MgSO$_4$ (Cmcm)
functional: r²SCAN
remark: with most of the surface rearranged
crystal elongation from the Wulff construction: 1.103
flatness of the Wulff construction: 1.58
percentage area of the main crystallographic form in the equilibrium habit: 77 %
weighted surface energy of the Wulff shape: 0.54 J/m2
energy of formation of a 5 nm nanocrystal: -2.075 eV per atom
sphericity of the Wulff shape: 0.85

Li$_{12}$MgFe$_3$H$_4$P$_8$O$_{32}$ (P$\bar{1}$)
functional: r2SCAN+U
B$_0$: 78 GPa

Pd$_6$ZrY (P4/mmm)
functional: r²SCAN
B$_0$: 159 GPa

hexagonal AlPdGd
functional: r²SCAN
B$_0$: 97 GPa

PtLaSi (P2$_1$3), (110) facet
functional: r²SCAN
work function: 2.7 eV

NbGe (Pnma), (110) facet
functional: r²SCAN
work function: 4.5 eV

EuNi2Sb2 (I4/mmm), (103) surface
functional: r2SCAN+rVV10
surface energy: 0.8 J/m2

In$_2$MgNd$_3$ (P$\bar{3}$m1), (11$\bar{2}$0) facet
functional: r²SCAN
work function: 3.3 eV

AlCu$_6$O$_8$ (Immm)
functional: r²SCAN
volume per atom: 12 A^3/atom

Sr$_3$As$_2$O$_8$ (R$\bar{3}$m)
functional: r²SCAN
net magnetic moment μ: 0.0 Bohr magnetons per atom

Ba16FeGe15Si16 (R3)
functional: r2SCANh
remark: the magnetic order is undecided
maximum on-site magnetic moment: 3.07 μ_B
saturation magnetisation μ_0M_s: 0.04 T

half-Heusler SnPtTi (F$\bar{4}$3m)
functional: r2SCAN+rVV10
elastic shear modulus: 64 GPa
Young modulus: 169 GPa

Ti4ON4 (I4/m), (130) surface
functional: r2SCAN+rVV10
surface energy: 1.6 J/m2

BaO9Si3Sn (P-6c2)
functional: LDA
calculated density: 4.24 g/cm3
E$_{hull}$ (compound itself excluded from the hull): -8 meV/atom

PdCoSi (P4/nmm)
functional: revTPSS
calculated density: 8.69 g/cm3
density of states at the Fermi energy: 0.64 per eV per atom

Ti$_{11}$Se$_4$ (C2/m)
functional: r²SCAN
calculated density: 5.62 g/cm3
E$_{hull}$ (compound itself excluded from the hull): 1 meV/atom
E$_{coh}$: 4.86 eV per atom
density of states at the Fermi energy: 0.56 per eV per atom

Ir$_2$Ba$_4$O$_9$ (P$\bar{6}$2m), (10$\bar{1}$1) facet
functional: r²SCAN
surface energy: 0.7 J/m2

In$_3$La (Pm$\bar{3}$m), (211) facet
functional: r²SCAN
surface energy: 0.7 J/m2

Sc2Rh5Si (Pbam)
functional: r²SCAN
volume per atom: 14 A^3/atom

Al$_2$GeO$_5$ (Cmcm)
functional: r²SCAN
E$_f$: -2.7 eV per atom

CoLaN$_3$ (C2/m)
functional: r2SCAN+rVV10
net magnetic moment μ: 0.0 Bohr magnetons per atom

Ni$_3$Ca$_2$Si$_2$ (Pmma)
functional: r²SCAN
elastic shear modulus: 46 GPa
Young modulus: 117 GPa

A15 Nb3Pt (Pm-3n), (111) surface
functional: r²SCAN
work function: 3.9 eV

Ru$_{12}$Th$_2$P$_7$ (P$\bar{6}$)
functional: r²SCAN
net magnetic moment μ: 0.0 Bohr magnetons per atom

MnNiLiO$_4$ (Imma)
functional: HSE06
net magnetic moment μ: 0.6 Bohr magnetons per atom

Ir$_2$Y$_2$Si (C2/c), Br interstitial (Br$_{\mathrm{i}}$)
functional: r²SCAN
binding energy of a single interstitial Br atom: -1.60 eV
relaxation volume of one Br interstitial: 25.6 Å^3
change in total magnetic moment of the cell on adding one Br atom: 0.00 μ_B

body-centered cubic Y, (100) facet
functional: r2SCAN+rVV10
surface energy: 1.0 J/m2

Zn$_3$Sc$_3$N (Fd$\bar{3}$m), (211) facet
functional: r2SCAN+rVV10
surface energy: 1.8 J/m2

GaAgTe$_2$ (I$\bar{4}$2d)
functional: r²SCAN
E$_f$: -0.3 eV per atom
lab value: formation enthalpy -119.6 kJ/mol (298 K, EMF)

YSi$_2$ (Cmcm), (111) facet
functional: r²SCAN
surface energy: 0.6 J/m2

Pt5B2 (C2/c)
functional: r2SCAN+rVV10
calculated density: 17.81 g/cm3
E$_{hull}$ (compound itself excluded from the hull): 37 meV/atom
E$_{coh}$: 6.38 eV per atom
density of states at the Fermi energy: 0.36 per eV per atom

chalcopyrite BeSiAs$_2$, temperature: 1000, phases: crystal
functional: r²SCAN
AIMD crystal volume at 1000 K: 19.42 A^3/atom